Computed values

SrYFeO4 (Pmma) by r2SCAN+U → average volume per atom 13.9 Å3/atom
intermetallic LuCoGa (No. 189) by r2SCAN → formation enthalpy -0.40 eV per atom
lutetium yttrium hydride LuYH3 (No. 227) by r2SCAN → total magnetic moment per atom 0.00 μ_B/atom
rubidium beryllium manganese sulfide Rb2Be2MnS4 (No. 15) by r2SCAN → ρ_calc 3.19 g/cm^3, energy relative to competing phases 15 meV/atom, cohesive energy 3.97 eV per atom